Calculated properties

compound & case & functional & remark & ionisation energy E$_I$ on the P+ side [eV] & ionization potential of the negatively polarized surface [eV] & electron affinity of the positive polar surface [eV] & electron affinity (EA) on the face with negative polarisation charge [eV] & calculated band gap (counting any surface states) [eV] \\
\hline
freestanding HfO$_2$ membrane with (001) faces and 12 cation layers, derived from the polar oIII polymorph (Pca2_1) & polar along c, each face carrying 2 H$_2$O per 26 Å² cell, with 1 H⁺ fewer on the positive face and 1 more on the negative face & one-shot HSE06 on r2SCAN+rVV10 orbitals and geometries & not checked against measurements; sensitive to the arrangement of H; the k-mesh can miss a band edge & 6.79 & 5.48 & 1.96 & 0.65 & 4.83 \\